Simulation summary

revTPSS gives trigonal Ni7AuSn8 [P-3m1, No. 164] a D(E) averaged from about 0.4 eV below to about 0.4 eV above E_F of 0.477 states/eV per atom.
PBEsol predicts that tetragonal Pd7GeSi6 [P4/mmm, No. 123] has a D(E) averaged from about 0.4 eV below to about 0.4 eV above E_F of 0.367 states/eV per atom.
r2SCAN+D3(BJ)-ATM gives YScZr6Cu4 [I4mm] a D(E) averaged from about 0.4 eV below to about 0.4 eV above E_F of 0.897 states/eV per atom.
SCAN+rVV10 gives trigonal MoSn3S4Se4 [P3m1, No. 156] a D(E) averaged from about 0.4 eV below to about 0.4 eV above E_F of 0.329 states/eV per atom.
SG4 predicts that rhombohedral PbSi6CGe6 [R3m, No. 160] (remark: doubtful) has a D(E) averaged from about 0.4 eV below to about 0.4 eV above E_F of 0.140 states/eV per atom.
PBEsol gives monoclinic Nb10Cr [C2/m, No. 12] a D(E) averaged from about 0.4 eV below to about 0.4 eV above E_F of 1.303 states/eV per atom.
TM gives monoclinic C26H12Cl4GaSe14 [P2_1/m, No. 11] (remark: doubtful: the average over energy may be far from the value at the Fermi level itself, and can even change the other way) a D(E) averaged from about 0.4 eV below to about 0.4 eV above E_F of 0.055 states/eV per atom.
LDA predicts that Sn5ZnSe5Te [Pmm2] has a D(E) averaged from about 0.4 eV below to about 0.4 eV above E_F of 0.143 states/eV per atom.